orthorhombic Sr3Au3Al2 (001) (Cmcm) / DFT (r2SCAN) / γ_surf: 0.6 J/m^2
tetragonal Al12Pb (310) (I4/mmm) / DFT (r2SCAN) / γ_surf: 0.8 J/m^2
CaBeO2 (P3121), (02-21) surface / DFT (r2SCAN) / γ_surf: 1.4 J/m^2
hexagonal BiPO4 (P3121), (10-12) surface / r2SCAN+rVV10 (remark: perhaps lowered by a distortion) / γ_surf: 0.8 J/m^2
hexagonal YMg2Cu9 (0001) (P63/mmc) / DFT (r2SCAN) / γ_surf: 1.4 J/m^2
β-Rb2C2O4 (121) / DFT (r2SCAN) / γ_surf: 0.3 J/m^2
Fe5CoGa2 (Pbam), (120) surface / DFT (r2SCAN) / γ_surf: 2.2 J/m^2
orthorhombic Nb3Ni3Ga2 (111) (Cmcm), NM calculation / DFT (r2SCAN) / γ_surf: 2.2 J/m^2